When Zn3WN4 [I-42m] is calculated with DFT (LDA), the lowest zone-centre optic mode frequency (negative when imaginary) is 144.3 cm^-1.